DFT results

NiZrF₆ (Fm3̄m), (001) in-plane biaxial strain of +0.75% by DFT (r2SCAN) => net moment 0.2 μB per atom